Calculated properties

[rSCAN] Mg2ScSn (space group P4/mmm): computed band gap Eg = 0.00 eV
[PBEsol] CrLi8 (space group I4/mmm), keeping the CrAu8 lattice: computed band gap Eg = 0.00 eV